Computed values

Formula, Symmetry, Case, Functional, Remark, Result
amorphous HfO2 with 6.7 OH per nm², -, "band of the O-H stretch of hydrogen-bonded OH bonded to two Hf (the higher in wavenumber of 2 such; one mode per cell) at the reacting site after the step O-H* + MoO2Cl2 → O-MoO2Cl* + HCl, 1.2 nm² cell", r2SCAN+rVV10, "such values missed their lab check in r2SCAN+rVV10; one small patch, and a learned potential made the glass; the product may have lower forms; rough for a hydrogen-bonded group", anharmonic frequency (Morse estimate) 3460 1/cm
OH-terminated α-cristobalite SiO2(101) with 4.9 single Si-OH groups per nm², -, "band of the Hf-O stretch of O bonded to Hf and Si (mixed with the Hf-O stretch of OH bonded to Hf; one mode per cell) at the reacting site after the step Hf-O-H* + SiH(NMe2)3 → Hf-O-SiH(NMe2)2* + HNMe2 (earlier: HfCl4 binds at O-H and loses Cl as HCl, then H2O replaces the grafted group's Cl with OH, releasing HCl (three times)), in-plane cell area of 1.6 nm²", DFT-PBEsol, "not checked against measurements; the product may have lower forms; less sure, as it couples to atoms that were held; rough, from few k-points", IR intensity per cell summed over both in-plane directions 71 km/mol
Si3N4(0001) (beta phase) with surface concentrations of 6.0 × 10¹⁴ F/cm² and 6.0 × 10¹⁴ NH/cm², -, "ligand transfer F* + SiCl3(CH3) → Cl* + SiFCl2(CH3), which hands Cl to a top Si atom (originally bonded to 3 N and 1 F), surface area of 1.50 nm² per cell", r2SCAN+rVV10, -, "chlorine-silicon distance in the transition-state geometry, for the bond that forms 2.39 Å; silicon-fluorine distance in the transition-state geometry, for the bond that forms 1.70 Å; r(Si-Cl) at the TS, bond broken 2.44 Å; r(F-Si) at the TS, bond broken 2.11 Å; lower bound on the magnitude of the transition-state imaginary frequency 125 1/cm"
w-AlN, -, "substitutional Hg impurity at the Al site, charge +1, spin 1, about Cs symmetry, nucleus: N with 3 Al at 1.89 to 1.92 Å and 1 Hg at 2.26 Å, with the most spin, mean of 2 alike", DD-PBE0 on HSE06 geometries, -, ¹⁴N Fermi contact hyperfine constant 6.80 MHz; nitrogen-14 anisotropic hyperfine parameter (A∥ − a)/2 13.1 MHz; ¹⁴N nuclear quadrupole coupling constant 5.48 MHz; Voronoi atomic spin population ρ 0.547 electrons
amorphous oxide of In and Ga in the atomic ratio 1:1, -, "O atom (bonded to 1 In and 2 Ga; 3.72 Å from the defect) at an O vacancy (charge +2; the missing O was bonded to 1 In and 2 Ga; nearest metals Ga at 2.2 Å, Ga at 2.3 Å, In at 2.5 Å, Ga at 2.8 Å and Ga at 3.6 Å)", DFT-r2SCAN, such values missed their lab check; a learned potential made the glass, C_Q (e²qQ/h) of ¹⁷O 4.45 MHz; electric-field-gradient (EFG) asymmetry η 0.44
bare (111)-oriented aluminum surface, -, "ordered monolayer of the thiol C11H24S (R-SH → RS* + ½ H2, R = undecyl), surface density 4.84 molecules per nm², 1 in each cell", optB88-vdW on rev-vdW-DF2 geometries, this kind of calculation missed its lab check; such changes were mostly too negative; noisy by about 0.05 eV; a thicker slab binds a little more weakly, Φ_coated − Φ_uncoated -0.86 eV
amorphous oxide of Ga and Zn in the atomic ratio 2:1, -, "Zn atom (bonded to 4 O; 3.67 Å from the defect) at an O vacancy holding one H (charge -1; as H on metal; the missing O was bonded to 3 Ga; nearest metals Ga at 1.2 Å, Ga at 1.8 Å, Ga at 2.8 Å, Ga at 2.9 Å and Zn at 3.5 Å)", LAK on r2SCAN geometries, such values missed their lab check; a learned potential made the glass; metals trap two of the electrons, QCC C_Q for Zn-67 32.6 MHz
4H-SiC, P63mc, "complex formed by a substitutional P impurity at the C site and a substitutional Ti impurity at the Si site, 4H polytype, charge +1, on the C site with 4 Si at 1.89 Å and the Si site with 4 C at 1.88 to 1.89 Å, atom: Ti with 4 C at 1.98 to 2.31 Å, 1 P at 2.39 Å and 3 Si at 2.64 Å, part of the defect", DFT-r2SCAN, -, ground-state partial charge on titanium from Bader analysis 1.69 e